Computed values

Formula & Space group & Functional & Remark & Result \\
\hline
TiRh2 & P63/mmc & LDA & - & formation energy from the elements -0.7 eV atom⁻¹ \\
strontium hafnium oxide SrHfO3 & #167 & GGA-PBEsol & without LO-TO splitting & highest Γ-point phonon frequency 812 cm^-1 \\